Crystal & Space group & System & Functional & Remark & Result \\
\hline
HfO$_{2}$($\bar{1}$11) (monoclinic, hydroxylated, terminal OH 2.3/nm², bridging OH 2.3/nm²) & - & band of the bend of OH bonded to two Hf (the lower in wavenumber of 2 such; one mode per cell) at the reacting site before the step O-H* + GaEt3 → O-GaEt2* + C2H6, slab model with a cell area of 1.3 nm² & rev-vdW-DF2 & such values missed their lab check in r2SCAN+rVV10 & harmonic wavenumber 947 cm⁻¹ \\
(101) surface of α-cristobalite SiO$_{2}$ with 4.9 Q³ silanols/nm² & - & band of the umbrella of CH3 bonded to N (one mode per cell) at the reacting site after the step O-HfCl3* + MeNH2 → O-HfCl2(NHMe)* + HCl (earlier: HfCl4 binds at O-H and loses Cl as HCl), slab model with a cell area of 1.6 nm² & PBEsol & such values missed their lab check in r2SCAN+rVV10; another conformer than in r2SCAN+rVV10; the product may have lower forms & harmonic wavenumber 1385 cm⁻¹ \\
CCCC(CF$_{2}$)O* dissociating to CCCC(CF)O* + F* on Al/Cu-terminated η2-CuAl(001) (b < c < a) & - & - & r²SCAN+rVV10//rev-vdW-DF2 & the same calculation in rev-vdW-DF2 missed its lab check; the saddle has no imaginary mode on a rigid slab; the saddle is mainly another motion than the bond's breaking & intrinsic activation energy of the surface step, from the adsorbed reactant 0.34 eV \\
amorphous InGaZnO_x (In/Ga/Zn molar ratio 5/1/3) & - & O atom (neighbours Ga at 1.85 Å (which has 4 O), Zn at 2.04 Å (4 O), In at 2.11 Å (5 O), Zn at 2.26 Å (4 O); 3.52 Å from the defect) at an O vacancy (charge +2; the missing O was bonded to 1 In, 1 Ga and 1 Zn; nearest metals Ga at 1.8 Å, Zn at 2.1 Å, In at 2.4 Å, Zn at 3.3 Å and In at 3.4 Å), broadening = 1 eV, energy calibrated to expt. ZnO peak & r²SCAN with a full core hole & such values missed their lab check; a learned potential made the glass & leading-edge position of the O K-edge XAS at σ$_{abs}$ = 0.25 Mb 532.19 eV; O K-edge absorption centroid position in the 528–548 eV window 538.39 eV; O K-edge XANES peak energy (peak 1 of 4) 535.0 eV; O K-edge absorption peak energy (2nd of 4 peaks) 536.5 eV; photon energy at the 3rd of 4 O K-edge absorption maxima 542.1 eV; O K-edge XAS peak position (4th of 4 peaks) 543.9 eV \\
V$_{2}$AlC & #194 & vacancy-assisted W migration, Al-site substitutional–vacancy pair, vacancy also on the Al site & HSE06 on r²SCAN geometries & not checked against measurements; a hybrid on so coarse a k-mesh is unreliable in a metal; activation energies built on it missed their lab check & activation energy for migration within the (001) plane 1.63 eV; highest saddle-point energy for solute jumps, relative to the most stable solute–vacancy pair 1.63 eV \\
second intermediate (Int2) for OH⁻ attack on SiF$_{3}$-Ge(GeH$_{3}$)$_{3}$ (a cluster representing SiGe) leading to Si–Ge bond rupture in water & - & 3 further explicit waters, etchant at 1 mol/L, associative path; at this point: with the bond broken and a new group on the center & B3LYP-D4/C-PCM & - & length of the Si–Ge bond to the leaving group 4.074 Å; d(Si–O) of the new bond 1.581 Å; angle between the newly bound group and the leaving group at the reaction center 80 ° \\
amorphous Ga-Zn oxide (Ga:Zn = 5:1) & - & Ga atom (bonded to 4 O; 3.51 Å from the defect) at an O vacancy (charge +2; the missing O was bonded to 2 Ga and 2 Zn; nearest metals Ga at 2.2 Å, Ga at 2.4 Å, Zn at 2.5 Å, Zn at 2.8 Å and Ga at 3.4 Å) & LAK on r²SCAN geometries & such values missed their lab check; a learned potential made the glass & ⁷¹Ga C_Q 26.0 MHz \\
TiSi & #62 & Re substitutional on Si (Re$_\text{Si}$) & PBEsol on r²SCAN geometries & not checked against measurements & solution energy of Re relative to bulk Re and bulk Si 2.65 eV \\
HfZrO4 & Pc & C on O's site, on the O site with 2 Hf + 2 Zr neighbours at a mean 2.19 Å, net spin 1 μB at charge +3 and 0 μB at charge +2 & HSE06 & it has rearranged away from the named sites & transition level ε(2+/3+) measured from the VBM 2.96 eV; transition level ε(2+/3+) measured down from the CBM 2.66 eV \\
Pd$_{2}$Si & #189 & Sb substitutional on Si (Sb$_\text{Si}$), most stable of the symmetry-inequivalent sites, chemical-potential limits from the pure elements or the onset of spontaneous vacancies, other compounds neglected & RPBE on r²SCAN geometries & not checked against measurements & defect formation energy of dissolved Sb, Pd-rich chemical potentials, bulk Sb reference -1.23 eV; defect formation energy of dissolved Sb, Si-rich chemical potentials, bulk Sb reference 0.76 eV \\
an O vacancy with added N near the interface of orthorhombic Hf0.5Zr0.5O2(100) on amorphous Al2O3 & - & 0.0 Å into the amorphous Al2O3 from interface 1 & HISS & one site in one model; shallow levels aren't counted; includes a wider rearrangement of the stack; a more oxidized form may be more stable; its depth differs with its charge & stable charge state (E$_{F}$ at VBM of orthorhombic Hf$_{0.5}$Zr$_{0.5}$O$_{2}$) 5 e; preferred charge state with E$_{F}$ at the bottom of the conduction band of orthorhombic Hf$_{0.5}$Zr$_{0.5}$O$_{2}$ -1 e \\
adsorbate-free Ir(111) & - & band of the symmetric Si-C stretch of CH3 bonded to Si (one mode per cell) at the reacting site before the step Cl* + SiMe3* → SiMe3Cl (earlier: SiMe3Cl dissociates at its bond to Cl), slab model with a cell area of 1.0 nm² & PBEsol & not checked against measurements & infrared intensity per cell for polarization perpendicular to the surface 7.5 km/mol \\
gaseous AlH(OEt) & - & name: ethoxohydridoaluminium & binary-encounter-Bethe (BEB) theory on G0W0 levels//ωB97X-D3(BJ) & not checked against measurements & total EI cross section (50 eV) 10.9 Å²; total EI cross section (70 eV) 11.3 Å²; total EI cross section (100 eV) 10.9 Å²; total EI cross section (200 eV) 8.53 Å²; total EI cross section (500 eV) 4.96 Å²; total EI cross section (1000 eV) 2.99 Å² \\
adsorbate-free Cu(111) & - & O atom (bonded to H and Si, and to Cu of the surface) of intact adsorbed SiMe3(OH), surface concentration Γ = 1.14 nm⁻² & r²SCAN+rVV10 & - & oxygen–hydrogen bond length 0.97 Å; oxygen–silicon bond length 1.69 Å; adsorbate–surface O–Cu bond length 2.16 Å; height above the topmost non-hydrogen atom of the adsorbate-free surface 2.3 Å \\
alpha-Al$_{2}$O$_{3}$ & - & Os substitutional on Al (Os$_\text{Al}$), charge +1, spin 1, about C1 symmetry, nucleus: Al with 6 O at 1.83 to 2.00 Å, 2.87 Å from the atom with the most spin & DD-PBE0 on HSE06 geometries & not fully relaxed; the isotropic part lacks core polarization & ²⁷Al Fermi contact coupling A$_{iso}$ 8.55 MHz; ²⁷Al anisotropic hyperfine constant b (A∥ = a + 2b) 0.93 MHz \\
amorphous InGaZnO_x (In/Ga/Zn molar ratio 4/1/1) & - & O atom (neighbours Zn at 2.05 Å (which has 4 O), In at 2.15 Å (5 O), In at 2.16 Å (6 O), In at 2.41 Å (6 O); 2.56 Å from the defect) at an O vacancy (charge +2; the missing O was bonded to 3 In and 2 Zn; nearest metals In at 2.3 Å, Zn at 2.5 Å, In at 2.5 Å, Zn at 2.5 Å and In at 2.6 Å), broadening = 1 eV, energy calibrated to expt. ZnO peak & LAK with a full core hole on r²SCAN geometries & not checked against measurements; a learned potential made the glass; includes a lasting rearrangement of the glass & cross section at the 1st of 2 maxima in the O K-edge NEXAFS spectrum 1.33 Mb; O K-edge XANES peak height (absolute cross section, 2nd of 2 peaks) 0.76 Mb \\